Formula; Symmetry; Functional; Bulk modulus B [GPa]; measured
HfGeO4; Cmmm; DFT-r2SCAN; 242; HfGeO4 (I41/a): bulk modulus = 242 GPa
rhombohedral BaPdMnGa; R3m; DFT-PBEsol; 51; -